Simulation summary

When an F atom (in C4F2; bonded to C; one of 2 alike) of reacted hexafluorobutadiene (split into C4F2 (on N and Ta) and 4 × F (on Ta)) on adsorbate-free cubic-phase TaN(100) with structural distortion (coverage 0.65 × 10¹⁴ cm⁻²) is calculated with PBEsol ΔSCF on r2SCAN+rVV10 geometries (remark: its lab check passed, but had no case like this; the thin slab distorts; the surface is metastable, as it has a lower form; the slab is probably too thin, so it may be 0.4 eV off; other products may be lower), the core-level F 1s binding energy (from the Fermi level, calibrated to one measured line) is 686.46 eV.
When the etch step (*Ge)2GeCl2 + HCl(g) → (*Ge)GeCl3 + *GeH (HCl breaking the Ge-Ge back bond; once the site has reacted with 1 Cl2) on Ge(100)-(2×1):Cl with one Cl on each dimer atom (surface area of 1.28 nm² per cell) is calculated with transition-state theory on HSE06-D3(BJ)//r2SCAN+rVV10 (remark: r2SCAN+rVV10 missed its lab check on barriers; a lower path may exist; includes the strain of a crowded layer), the log10 of the rate of crossing the barrier in s⁻¹ (from the gas at 1 Torr, per free site, 25 °C) is -13.7, the log10 of the rate of crossing the barrier in s⁻¹ (from the gas at 1 Torr, per free site, 250 °C) is -6.4, the log10 of the rate of crossing the barrier in s⁻¹ (from the gas at 1 Torr, per free site, 600 °C) is -2.3, the log10 of the rate constant of crossing the barrier in s⁻¹ (from the adsorbed state, 25 °C) is -7.3 and the log10 of the rate constant of crossing the barrier in s⁻¹ (from the adsorbed state, 250 °C) is 0.9.
We ran r2SCAN ΔSCF on a Zn atom (with a share of the trapped electrons; neighbours O at 2.00, 2.02 and 2.14 Å; nearest metal Ga at 2.45 Å; 2.73 Å from the defect) at interstitial H (charge -1; as a hydroxyl; nearest metals Ga at 2.5 Å, Ga at 2.6 Å, Ga at 2.6 Å, Ga at 2.6 Å and In at 2.6 Å) in non-crystalline In–Ga–Zn oxide with [In]:[Ga]:[Zn] = 1:2:1 (remark: not checked against measurements; a learned potential made the glass; metals trap two of the electrons, and in HSE06 such forms are almost never as stable as charge +1; without the cell's charged background, about 0.2 eV higher per unit of positive charge) and found that its core-level Zn 2p binding-energy shift (relative to its element's mean in the defect-free film) is -0.30 eV.
When the reaction Hf(NMe2)4 → HfC8H24N4(H)* (in which the surface's O-H bond parts, with what it took from the surface in brackets; Hf(NMe2)4 = tetrakis(dimethylamido)hafnium) at a full inhibitor layer of trimethoxy(propyl)silane (bound by Si(nPr)(OMe)3 + H* → SiC5H13O2* + CH4O; 2.5 per nm²) on amorphous HfO2 with 6.7 OH per nm² (1.19 nm² cell) is calculated with r2SCAN+rVV10 (remark: an unconfirmed saddle; one patch of a glass that a learned potential made), the reacting N-H distance at the transition state is 1.33 Å and the reacting O-H distance at the transition state is 1.23 Å.
We ran scalar-relativistic Hartree-Fock on the Li + Kr system (two neutral atoms in free space) (lowest state found, impact parameter b = 0, vs. Ecm) (remark: not checked against measurements) and found that its distance of closest approach (at 1 eV) is 2.023 Å, its distance of closest approach (at 3 eV) is 1.692 Å, its distance of closest approach (at 10 eV) is 1.360 Å, its distance of closest approach (at 30 eV) is 1.048 Å, its distance of closest approach (at 100 eV) is 0.713 Å and its distance of closest approach (at 300 eV) is 0.4897 Å.
We ran rev-vdW-DF2//r2SCAN+rVV10 on MoO2Cl2 adsorbed on clean Ru(101̄0) surface (A = 0.92 nm² per cell) (remark: this method missed its lab check on desorption; its electronic state is in doubt; r2SCAN+rVV10's magnetism here may be an artefact) and found that its molecular adsorption energy (negative if bound) is -4.43 eV.
When an O atom (bonded to 1 In and 2 Ga; 3.94 Å from the defect) at an O vacancy (charge 0; the missing O was bonded to 2 In, 1 Ga and 1 Zn; nearest metals In at 1.8 Å, In at 1.9 Å, Ga at 2.2 Å, Zn at 2.5 Å and Ga at 3.6 Å) in non-crystalline In–Ga–Zn oxide with [In]:[Ga]:[Zn] = 1:3:2 is calculated with r2SCAN meta-GGA (remark: such values missed their lab check; a learned potential made the glass), the quadrupole coupling C_Q of ¹⁷O is 5.43 MHz and the field-gradient asymmetry η is 0.36.
We ran RPBE on r2SCAN geometries on Au migration by the vacancy mechanism in HfN in Fm-3m (on Hf's site, paired with a vacancy of Hf) (remark: not checked against measurements) and found that its solute-vacancy binding energy (positive if they attract) is 1.00 eV.
When the reaction Si₂H₆* + I* → SiH₃SiH₂* + HI* on Si-terminated TaSi₂(101̄2) is calculated with optB88-vdW//rev-vdW-DF2 (remark: not checked against measurements; an adsorbate has partly split; the surface itself rearranges), the reaction energy (each species adsorbed separately) is 1.33 eV.
We ran r2SCAN+rVV10 on an inhibitor layer of acetone (bound by acetone → C3H5O* + ½ H2) on bare Mo(110) (1.54 nm² cell, 0.7 molecules per nm²) and found that its fraction of the surface covered by the molecules' van der Waals spheres is 0.16, its diameter of the widest opening is 9.6 Å and its mean height of the molecules' top atoms above the surface is 4.1 Å.
We ran CCSD(T)//ωB97X-D3(BJ) on the reaction CoCl₂Br(g) + e⁻ → CoClBr(g) + Cl⁻(g) (remark: not checked against measurements; some of this molecule's thresholds have a large triples correction) and found that its thermochemical threshold energy at 0 K is -1.66 eV.
When isolated W atom on defective free-standing ML 1H-MoTe₂ (one V_Te, upper Te sublayer) (at the first-order saddle point of the penetration path) is calculated with r2SCAN+rVV10, the deformation energy of the sheet is 1.05 eV.
When an O vacancy with added 2 H near the interface of amorphous HfO2 on monolayer WSe2 (2.0 Å into the amorphous HfO2 from interface 1) is calculated with HSE06+D3(BJ) (remark: one site in one model; shallow levels aren't counted; the passivant doesn't stay bonded at the defect; a nearby site is lower; a lower state of another sort isn't counted), the stable charge with the Fermi level at the VBM of monolayer WSe2 is 4 e and the stable charge with the Fermi level at the CBM of monolayer WSe2 is 0.00 e.
When the reaction TeBr(NH₂)(g) + e⁻ → Te(NH₂)⁺(g) + Br(g) + 2e⁻ is calculated with CCSD(T)//ωB97X-D3(BJ) (remark: not checked against measurements; a ground state's spin is unsure), the thermochemical threshold energy at 0 K is 10.39 eV.
We ran r2SCAN-D4//ωB97X-D3(BJ) on the gas-phase dissociative electron attachment e⁻ + YH(OEt)2 → YH(OEt) + OEt⁻ (remark: not checked against measurements) and found that its thermochemical threshold energy at 0 K is 3.16 eV.
When the removal of one surface atom as CuCl2(g) on Cu(100) slab, initially bare, with Cl surface coverage of 7.9 atoms per square nanometre (surface area of 1.01 nm² per cell) is calculated with r2SCAN+rVV10 (remark: not checked against measurements; an upper bound), the removal energy (at the easiest site found, with any ligands taken from the surface) is 4.66 eV.
We ran optB88-vdW//r2SCAN+rVV10 on the reaction Mo(NtBu)2(NMe2)2 → Mo(NtBu)2(NMe2)* + NMe2* (Mo(NtBu)2(NMe2)2 = bis(tert-butylimido)bis(dimethylamido)molybdenum) on amorphous MoO3 with 4.1 OH per nm² (a model of molybdenum's native oxide) (1.46 nm² cell) (remark: r2SCAN+rVV10 missed its lab check on barriers; from a constrained structure, not a true saddle; one patch of a glass that a learned potential made) and found that its transition-state energy (relative to the separated reactants) is -1.01 eV.
When the splitting of a free CuCl₂ molecule into neutral CuCl and Cl fragments is calculated with r2SCAN-D4//ωB97X-D3(BJ) (remark: not checked against measurements; the double hybrid and the other functionals disagree), the bond dissociation energy at 0 K is 3.20 eV.
We ran PBEsol on r2SCAN geometries on the midpoint of the slip by 1/3[1-100] on (0001) in a random hcp Ru0.667W0.333 alloy (without segregation) (remark: not checked against measurements) and found that its generalized stacking fault energy is 628 mJ/m².
When the reaction Mo(NtBu)2(NMe2)2 → Mo(NtBu)2(NMe2)* + NMe2* (Mo(NtBu)2(NMe2)2 = bis(tert-butylimido)bis(dimethylamido)molybdenum) at a full inhibitor layer of acetic acid (bound by AcOH → C2H3O2* + ½ H2; 5.6 per nm²) on bare TiN(100) (1.78 nm² cell, gas at 10 Pa) is calculated with transition-state theory on r2SCAN+rVV10 (remark: not checked against measurements; a higher saddle may lie on the way; a surface atom is drawn up, over an unknown barrier; from a constrained structure, not a true saddle; its electronic state is in doubt; the inhibitors move aside, over an unknown barrier; with estimated vibrations), the log10 of the prefactor of the reaction from the adsorbed state in s⁻¹ (250 °C) is 8.6 and the log10 of the rate constant of the reaction from the adsorbed state in s⁻¹ (250 °C) is -24.9.
We ran a collision-limit estimate on ωB97M(2)//PBE0-D3(BJ) on the gas-phase reaction GaBr3(NHMe2) → GaBr3 + HNMe2 (remark: not checked against measurements) and found that its log10 of an upper bound on the high-pressure rate constant in s⁻¹ (200 °C) is 1.7, its log10 of an upper bound on the high-pressure rate constant in s⁻¹ (300 °C) is 4.7 and its log10 of an upper bound on the high-pressure rate constant in s⁻¹ (400 °C) is 6.7.
When the first transition state in the aqueous cleavage of the Si-O bond of Si(NHSiH3)(OSiH3)(OH)-OSiH3 (a cluster model of silicon oxynitride) by HF (3 further explicit waters, etchant at 1 mol/L, associative path; at this point: Si-F forms) is calculated with ωB97M-V/SMD//B3LYP-D4, the Si-O Wiberg bond order (bond to the leaving group) is 0.69, the intrinsic atomic orbital charge on the central Si is 1.86 e, the intrinsic atomic orbital charge on the leaving O is -1.01 e and the Si-F Wiberg bond order (forming bond) is 0.20.
We ran r2SCAN meta-GGA on an O atom (bonded to 1 In and 2 Zn; 2.15 Å from the defect) at an O vacancy (charge +2; the missing O was bonded to 2 In and 2 Zn; nearest metals In at 2.0 Å, Zn at 2.4 Å, In at 2.5 Å, Zn at 3.2 Å and Zn at 3.3 Å) in non-crystalline In–Ga–Zn oxide with [In]:[Ga]:[Zn] = 1:1:2 (remark: not checked against measurements; a learned potential made the glass; includes a lasting rearrangement of the glass; without the cell's charged background, about 0.2 eV higher per unit of positive charge; with the core hole its sign may differ) and found that its initial-state O 1s binding-energy shift (relative to its element's mean in the defect-free film) is 0.38 eV and its initial-state O 1s binding-energy shift (relative to the same atom without the defect) is 0.59 eV.
When a free-standing (110) slab of monoclinic (P21/c) Hf₀.₅Zr₀.₅O₂ with 8 cation layers (Hf planes alternating with Zr planes, H₂O coverage: 5 per 38 Å² cell on each face) is calculated with r2SCAN on r2SCAN+rVV10 geometries (remark: the same calculation in r2SCAN+rVV10 missed its lab check), the surface energy (mean of both faces, relative to the crystal and free H2O at 0 K) is -0.85 J/m2 and the energy change from the bare film (per H2O taken up, negative if favorable) is -1.159 eV.